Computed values

## TiNi2In5 in I4/mmm
r²SCAN results
worst-axis ρ_0λ: 52.1 ×10⁻¹⁶ Ω m²

## Sc3Ge2 in P4/mbm, tetragonal
r²SCAN results
ratio of absorption cross-section to particle volume for a small sphere suspended in water at wavelengths of 400 to 700 nm: 16 μm²/μm³
ratio of absorption cross-section to particle volume for a small sphere suspended in water at wavelengths of 700 to 1350 nm: 6.1 μm²/μm³